- α-cristobalite SiO2(101) with 4.9 single silanols per nm², reaction O-Ta(NMe2)3(OH)* + H2O → O-Ta(NMe2)2(OH)2* + HNMe2 (co-reactant's ligand exchange; following O-H* + Ta(NMe2)5 → O-Ta(NMe2)4* + HNMe2 and then O-Ta(NMe2)4* + H2O → O-Ta(NMe2)3(OH)* + HNMe2; the grafted Ta is bonded to one O of the surface), 1.63 nm² cell: r2SCAN+rVV10 final length of the Ta-O bond formed in the reaction 1.95 Å, final length of the H-O bond formed in the reaction 0.98 Å